Computed values

Compound  Symmetry  Method  Density [g/cm3]  E_hull (compound itself excluded from the hull) [meV/atom]  E_coh [eV/atom]  Total DOS at the Fermi energy [per eV per atom]
LaThAl3  Cmcm  r2SCAN  5.78  28  4.59  0.51